At the HSE06 level, an interstitial O2 molecule in amorphous In-Zn oxide (In:Zn = 1:2) (at a site beside a void where it rests at charge 0 as a triplet O2 molecule, with O bonded to In at 2.62 Å, and O bonded to no metal, Fermi level at the conduction band minimum, against O2 gas) (remark: a learned potential made the glass; not checked against measurements, and a related check on crystals missed; without dispersion; one site in one model) shows an E_f (q = 0) of 0.84 eV, an E_f (q = -1) of 0.19 eV and an E_f (q = -2) of -0.19 eV.